formula  space group  case  functional  remark  result
ZnVSrF6  P312  -  PET-OMat-S (machine-learned potential)  -  volume 15.2 Å³ per atom
Ni3Sr2  P-3m1  -  r2SCAN+rVV10  -  density of states within about 0.2 eV of the Fermi level 0.798 states/eV per atom
tialite (TiAl2O5)  -  Ni substitutional on Al, with 8.33% nickel  r2SCAN+rVV10  doubtful: the run may have ended in a false, metastable or unconverged electronic or spin state  net spin moment of the cell 3 μB; largest spin moment on one atom 2.006 μB
In5GaAs2Sb4  C2  (100) surface, 6.7 Å film  hybrid DFT (HSE06)  -  electron affinity 4.27 eV